DFT results

According to PBEsol on rescaled r2SCAN geometries, a free-standing wire, 0.49 nm across and running along [111], of cubic Nb (space group No. 229) (periodic cell of 3 atoms, current parallel to the wire, at 300 K) (remark: not checked against measurements; functionals differ widely on its moments) has a ballistic conductance G with a rigid -0.2 eV shift of the Fermi level of 3.69 G₀, a ballistic conductance G with a rigid -0.1 eV shift of the Fermi level of 3.13 G₀, a ballistic conductance G with a rigid +0.1 eV shift of the Fermi level of 4.79 G₀ and a ballistic conductance G with a rigid +0.2 eV shift of the Fermi level of 3.32 G₀.
At the r2SCAN level, a free-standing wire, 0.57 nm across and running along [111], of cubic IrAl (space group No. 221) (periodic Al5Ir5 cell of 10 atoms, current parallel to the wire, at 300 K) (remark: not checked against measurements; gapped, so only thermal carriers conduct and the value is very unsure) shows a G_ball of 0.654 G₀, a ballistic conductance per unit cross-sectional area of 0.196 ×10¹⁵ S/m², a conductance per unit cross section relative to bulk in the ballistic limit of 0.635 and a ratio of electrical conductivity to that of the bulk for a common constant relaxation time of 0.163.
According to PBEsol on rescaled r2SCAN geometries, a free-standing wire, 0.8 nm across and running along [100], of cubic Al3Sc (space group No. 221) (periodic Al9Sc3 cell of 12 atoms, current parallel to the wire, at 300 K) (remark: not checked against measurements) has a ballistic conductance G with a rigid -0.2 eV shift of the Fermi level of 2.33 G₀, a ballistic conductance G with a rigid -0.1 eV shift of the Fermi level of 3.09 G₀, a ballistic conductance G with a rigid +0.1 eV shift of the Fermi level of 4.12 G₀ and a ballistic conductance G with a rigid +0.2 eV shift of the Fermi level of 3.62 G₀.
At the RPBE on rescaled r2SCAN geometries level, a free-standing wire, 1.32 nm across and running along [010], of orthorhombic TiSi2 (space group No. 70) (bulk lattice parameters ordered a < b < c, periodic unit Ti27Si54 with 81 atoms, at 300 K, I ∥ wire axis) (remark: not checked against measurements; partly reconstructed from the ideal cut; the k-mesh may miscount a channel) shows a G_ball of 5.67 G₀, a ballistic conductance per unit cross-sectional area of 0.313 ×10¹⁵ S/m², a conductance per unit cross section relative to bulk in the ballistic limit of 0.535 and a ratio of electrical conductivity to that of the bulk for a common constant relaxation time of 0.177.